(101)-oriented alpha-cristobalite SiO<sub>2</sub> with 4.9 Q3 Si-OH surface sites per nm², band of the bend of OH bonded to Si (mixed with the Si-O stretch of OH bonded to Si; motion of the slab's own bonds; one mode per cell) at the reacting site before the step O-H* + SiH3(NiPr2) → O-SiH3* + HNiPr2, supercell cross-section 1.6 nm² / GGA-PBEsol (remark: not checked against measurements; rough, from few k-points) / infrared intensity (per cell, summed over both in-plane directions) 110 km/mol